DFT results

Task: estimate the PBEsol, harmonic result for CsRbSeO4 (space group P-3m1, No. 164).
Answer: minimum PBEsol ω_opt at Γ (< 0 if imaginary) -30 cm^-1, highest zone-centre vibrational frequency in PBEsol neglecting LO–TO splitting 881 cm^-1, PBEsol-calculated frequency of the lowest-lying cell-doubling phonon (negative for an unstable mode) -32 cm^-1, PBEsol minimum phonon frequency ω_min (negative if imaginary, otherwise set to 0) -32 cm^-1 and highest phonon frequency calculated with PBEsol 913 cm^-1

Q: What does PBEsol, harmonic give for SrHgSbH (space group P-3m1, No. 164) (element: Sr)?
A: The minimum PBEsol ω_opt at Γ (< 0 if imaginary) is 44 cm^-1, the highest zone-centre vibrational frequency in PBEsol neglecting LO–TO splitting is 1261 cm^-1, the PBEsol-calculated frequency of the lowest-lying cell-doubling phonon (negative for an unstable mode) is 24 cm^-1, the PBEsol minimum phonon frequency ω_min (negative if imaginary, otherwise set to 0) is 0 cm^-1, the highest phonon frequency calculated with PBEsol is 1264 cm^-1 and the centroid of the PBEsol phonon density of states is 267 cm^-1.

Task: estimate the PBEsol, harmonic result for KCaP (space group P4/nmm).
Answer: minimum PBEsol ω_opt at Γ (< 0 if imaginary) 51 cm^-1, highest zone-centre vibrational frequency in PBEsol neglecting LO–TO splitting 254 cm^-1, PBEsol-calculated frequency of the lowest-lying cell-doubling phonon (negative for an unstable mode) -29 cm^-1, PBEsol minimum phonon frequency ω_min (negative if imaginary, otherwise set to 0) -29 cm^-1 and highest phonon frequency calculated with PBEsol 303 cm^-1

Q: What does PBEsol, harmonic give for Cs2MgZnCl6 (space group Fm-3m, No. 225)?
A: The minimum PBEsol ω_opt at Γ (< 0 if imaginary) is 58 cm^-1, the highest zone-centre vibrational frequency in PBEsol neglecting LO–TO splitting is 278 cm^-1, the PBEsol-calculated frequency of the lowest-lying cell-doubling phonon (negative for an unstable mode) is 47 cm^-1, the PBEsol minimum phonon frequency ω_min (negative if imaginary, otherwise set to 0) is 0 cm^-1, the highest phonon frequency calculated with PBEsol is 307 cm^-1 and the centroid of the PBEsol phonon density of states is 128 cm^-1.

Q: What does PBEsol, harmonic give for NaCl-type YBi?
A: The minimum PBEsol ω_opt at Γ (< 0 if imaginary) is 147 cm^-1, the highest zone-centre vibrational frequency in PBEsol neglecting LO–TO splitting is 147 cm^-1, the PBEsol-calculated frequency of the lowest-lying cell-doubling phonon (negative for an unstable mode) is 48 cm^-1, the PBEsol minimum phonon frequency ω_min (negative if imaginary, otherwise set to 0) is 0 cm^-1, the highest phonon frequency calculated with PBEsol is 168 cm^-1 and the centroid of the PBEsol phonon density of states is 106 cm^-1.

Task: estimate the PBEsol, harmonic result for Ho3GaC (space group Pm-3m, No. 221) (at: R).
Answer: minimum PBEsol ω_opt at Γ (< 0 if imaginary) 59 cm^-1, highest zone-centre vibrational frequency in PBEsol neglecting LO–TO splitting 288 cm^-1, PBEsol-calculated frequency of the lowest-lying cell-doubling phonon (negative for an unstable mode) -30 cm^-1, PBEsol minimum phonon frequency ω_min (negative if imaginary, otherwise set to 0) -30 cm^-1, highest phonon frequency calculated with PBEsol 538 cm^-1 and frequency ω_min of the lowest-lying phonon branch at the high-symmetry point R (GGA-PBEsol, imaginary shown as negative) -30 cm^-1

Task: estimate the PBEsol, harmonic result for PdBeSi3 (space group P-4m2, No. 115).
Answer: minimum PBEsol ω_opt at Γ (< 0 if imaginary) 59 cm^-1, highest zone-centre vibrational frequency in PBEsol neglecting LO–TO splitting 456 cm^-1, PBEsol-calculated frequency of the lowest-lying cell-doubling phonon (negative for an unstable mode) -121 cm^-1, PBEsol minimum phonon frequency ω_min (negative if imaginary, otherwise set to 0) -121 cm^-1 and highest phonon frequency calculated with PBEsol 495 cm^-1

Task: estimate the PBEsol, harmonic result for Cs3KTe2 (space group Cmcm, No. 63) (element: Cs).
Answer: minimum PBEsol ω_opt at Γ (< 0 if imaginary) -11 cm^-1, highest zone-centre vibrational frequency in PBEsol neglecting LO–TO splitting 164 cm^-1, PBEsol-calculated frequency of the lowest-lying cell-doubling phonon (negative for an unstable mode) -4 cm^-1, PBEsol minimum phonon frequency ω_min (negative if imaginary, otherwise set to 0) -11 cm^-1 and highest phonon frequency calculated with PBEsol 172 cm^-1

Task: estimate the PBEsol, harmonic result for Nb3GaC2 (space group R3m, No. 160).
Answer: minimum PBEsol ω_opt at Γ (< 0 if imaginary) 104 cm^-1, highest zone-centre vibrational frequency in PBEsol neglecting LO–TO splitting 653 cm^-1, PBEsol-calculated frequency of the lowest-lying cell-doubling phonon (negative for an unstable mode) 63 cm^-1, PBEsol minimum phonon frequency ω_min (negative if imaginary, otherwise set to 0) 0 cm^-1, highest phonon frequency calculated with PBEsol 665 cm^-1 and centroid of the PBEsol phonon density of states 338 cm^-1

Q: What does PBEsol, harmonic give for NaAgBi2S4 (space group C2/m, No. 12) (element: Ag)?
A: The minimum PBEsol ω_opt at Γ (< 0 if imaginary) is 51 cm^-1, the highest zone-centre vibrational frequency in PBEsol neglecting LO–TO splitting is 250 cm^-1, the PBEsol-calculated frequency of the lowest-lying cell-doubling phonon (negative for an unstable mode) is 33 cm^-1, the PBEsol minimum phonon frequency ω_min (negative if imaginary, otherwise set to 0) is 0 cm^-1, the highest phonon frequency calculated with PBEsol is 261 cm^-1 and the centroid of the PBEsol phonon density of states is 137 cm^-1.

Task: estimate the PBEsol, harmonic result for Ta2Sn (space group Pnma) (element: Sn).
Answer: minimum PBEsol ω_opt at Γ (< 0 if imaginary) 72 cm^-1, highest zone-centre vibrational frequency in PBEsol neglecting LO–TO splitting 205 cm^-1, PBEsol-calculated frequency of the lowest-lying cell-doubling phonon (negative for an unstable mode) 38 cm^-1, PBEsol minimum phonon frequency ω_min (negative if imaginary, otherwise set to 0) 0 cm^-1, highest phonon frequency calculated with PBEsol 210 cm^-1 and centroid of the PBEsol phonon density of states 137 cm^-1

Q: What does PBEsol, harmonic give for PdSnS (space group P2_13, No. 198)?
A: The minimum PBEsol ω_opt at Γ (< 0 if imaginary) is 82 cm^-1, the highest zone-centre vibrational frequency in PBEsol neglecting LO–TO splitting is 290 cm^-1, the PBEsol-calculated frequency of the lowest-lying cell-doubling phonon (negative for an unstable mode) is 58 cm^-1, the PBEsol minimum phonon frequency ω_min (negative if imaginary, otherwise set to 0) is 0 cm^-1, the highest phonon frequency calculated with PBEsol is 296 cm^-1 and the centroid of the PBEsol phonon density of states is 183 cm^-1.

Task: estimate the PBEsol, harmonic result for CaMgIn6 (space group Fm-3m, No. 225).
Answer: minimum PBEsol ω_opt at Γ (< 0 if imaginary) 26 cm^-1, highest zone-centre vibrational frequency in PBEsol neglecting LO–TO splitting 196 cm^-1, PBEsol-calculated frequency of the lowest-lying cell-doubling phonon (negative for an unstable mode) 34 cm^-1, PBEsol minimum phonon frequency ω_min (negative if imaginary, otherwise set to 0) 0 cm^-1, highest phonon frequency calculated with PBEsol 196 cm^-1 and centroid of the PBEsol phonon density of states 95 cm^-1

Task: estimate the PBEsol, harmonic result for half-Heusler TaIrSn (element: Sn).
Answer: minimum PBEsol ω_opt at Γ (< 0 if imaginary) 160 cm^-1, highest zone-centre vibrational frequency in PBEsol neglecting LO–TO splitting 197 cm^-1, PBEsol-calculated frequency of the lowest-lying cell-doubling phonon (negative for an unstable mode) 89 cm^-1, PBEsol minimum phonon frequency ω_min (negative if imaginary, otherwise set to 0) 0 cm^-1, highest phonon frequency calculated with PBEsol 226 cm^-1 and centroid of the PBEsol phonon density of states 153 cm^-1

Q: What does PBEsol, harmonic give for ScAuGe (space group P63mc) (element: Au)?
A: The minimum PBEsol ω_opt at Γ (< 0 if imaginary) is 73 cm^-1, the highest zone-centre vibrational frequency in PBEsol neglecting LO–TO splitting is 256 cm^-1, the PBEsol-calculated frequency of the lowest-lying cell-doubling phonon (negative for an unstable mode) is 51 cm^-1, the PBEsol minimum phonon frequency ω_min (negative if imaginary, otherwise set to 0) is 0 cm^-1, the highest phonon frequency calculated with PBEsol is 256 cm^-1 and the centroid of the PBEsol phonon density of states is 151 cm^-1.